Calculated properties

When ScIrAl [P-62m] is calculated with r2SCAN meta-GGA, the lowest ω_opt(Γ) (< 0 if imaginary) is 80.90 cm-1. When Ti2MoC2 [P-6m2] is calculated with HSE06 hybrid DFT, the mean density of states in a window of roughly ±0.2 eV centred on E_F is 0.299 states/eV per atom. We ran DFT-LDA on Y3O2 [R-3m] (remark: doubtful: the average over energy may be far from the value at the Fermi level itself, and can even change the other way) and found that its mean density of states in a window of roughly ±0.2 eV centred on E_F is 0.884 states/eV per atom. We ran OFR2 on Ga3B4N6As [R3m] and found that its calculated E_g is 0.00 eV. Experiment gives PbO (phase not stated) a formation enthalpy of -1.1262 eV/atom (298.15 K). We ran DFT-LDA on PbO [F-43m] and found that its formation energy per atom is -1.06 eV atom⁻¹. We ran BEEF-vdW on RuSiO4 [Cmmm] and found that its mean atomic volume is 9.4 Å^3/atom. When Gd3Ni3AlGa2 [Amm2] is calculated with DFT (PBEsol), the mean density of states in a window of roughly ±0.2 eV centred on E_F is 0.788 states/eV per atom, the spin polarisation near the Fermi level is -0.96 % and the largest single-site spin moment (m_max) is 6.812 μB. We ran DFT (PBEsol) on Ba3Al3CdAu4 [Cm] and found that its ⟨d_NN⟩ (Al site, 10-fold coordination) is 3.073 Å. When TaCr8 [I4/mmm] is calculated with DFT-LDA, the mean density of states in a window of roughly ±0.2 eV centred on E_F is 0.663 states/eV per atom. When MnGa2Al6 [P-62m] (uniaxially strained by +2% along [0001], zero transverse strain) is calculated with r2SCAN meta-GGA, the mean nearest-neighbour (NN) spacing is 2.533 Å, the d_min(Ga–first shell) is 2.672 Å and the largest Ga–ligand distance in the first coordination shell is 2.798 Å. Experiment gives GaP (F-43m) an electron mass of 0.35 m_e (298 K). When wurtzite GaP is calculated with DFT (PBEsol), the average electron effective mass is 0.18 m0. We ran HSE06 hybrid DFT on Ti3Mo4 [I4/mmm] and found that its mean density of states in a window of roughly ±0.2 eV centred on E_F is 0.736 states/eV per atom.